DFT results

Sn2Cu [Fm-3m] was studied in r²SCAN (remark: without LO-TO splitting), where its highest phonon wavenumber at q = 0 (without LO–TO splitting) equals 130 cm⁻¹.
Within PBEsol, TiNa2O3 [Imm2] is found to have a bulk elastic modulus of 66 GPa.
Within r²SCAN, GaInSc2N4 [Pm] is found to have a min. optical phonon freq. at Γ (imag. as negative) of 107.5 cm⁻¹.
Within r²SCAN, Mg6CdZnTe8 [P4/mmm] is found to have a density of 5.310 g/cm3, an average nearest-neighbor distance of 2.932 angstrom, an a of 5.952 angstrom, a unit-cell parameter c of 11.87 angstrom and a ⟨dNN⟩ (Te site, 6-fold coordination) of 2.973 angstrom.
SnAuPd [I4mm] was studied in SevenNet-0 (machine-learned potential) (remark: without LO-TO splitting), where its highest phonon wavenumber at q = 0 (without LO–TO splitting) equals 139 cm⁻¹.
NiPtRuW [I-4m2] was studied in r2SCAN+rVV10, where its average DOS within approximately ±0.2 eV of the Fermi level equals 0.844 states/eV per atom and its mean magnitude of the group velocity on the Fermi surface equals 3.324 10⁵ m/s.
ScPtCo2 [P4/mmm] (at 10 GPa) was studied in PET-OMat-S (machine-learned potential) (remark: doubtful: it relaxed to a cell whose proportions differ from the given one's by over 8%), where its min. optical phonon freq. at Γ (imag. as negative) equals 154.8 cm⁻¹.
Be2SnGeSb2As2 [C2] was studied in r²SCAN, where its ⟨dNN⟩ (Sb site, 4-fold coordination) equals 2.567 angstrom.